Calculated properties

Crystal	Symmetry	System	Method	Remark	Substitution energy [eV]
Mn2B	I4/mcm	substitutional Mo on the Mn site, sublattice concentration 1/16	DFT (LDA)	doubtful: it includes the strain energy of another functional's geometry	0.94